Calculated properties

When AlRhPtRu (space group F-43m) is calculated with HSE06, the formation energy per atom is -0.3 eV/atom.
When HgZnCdMgS4 (space group Pmm2) is calculated with AM05, the formation energy per atom is -0.7 eV/atom.
We ran optB86b-vdW on VMoSeTe3 (space group P3m1) (remark: doubtful: it includes the strain energy of another functional's geometry) and found that its formation energy per atom is -0.4 eV/atom.
We ran revTPSS on Pd2ZrMg (space group Cmmm) (remark: doubtful: it includes the strain energy of another functional's geometry) and found that its formation energy per atom is -0.6 eV/atom.
We ran MACE-MPA-0 (machine-learned potential) on NiRuAuSi3 (space group Pm) and found that its formation energy per atom is -0.3 eV/atom.
When Ga2InS3 (space group C2/m) is calculated with rev-vdW-DF2, the formation energy per atom is -0.6 eV/atom.
We ran TPSS on cubic perovskite potassium magnesium fluoride and found that its formation energy per atom is -3.3 eV/atom.
We ran LAK on CoV5Si2 (space group P-4m2) (remark: doubtful: it includes the strain energy of another functional's geometry) and found that its formation energy per atom is -0.4 eV/atom.
When Ga4NiPdTi2 (space group Amm2) is calculated with PBEsol, the formation energy per atom is -0.5 eV/atom.
When Ir10VNb (space group C2/m) is calculated with vdW-DF-cx (remark: doubtful: it includes the strain energy of another functional's geometry), the formation energy per atom is -0.4 eV/atom.
We ran rev-vdW-DF2 on ordered Zr0.5Ti0.5Se2 (space group P2/m) and found that its formation energy per atom is -1.2 eV/atom.
When PtVGe (space group P21/m) is calculated with HSE06, the formation energy per atom is -0.6 eV/atom.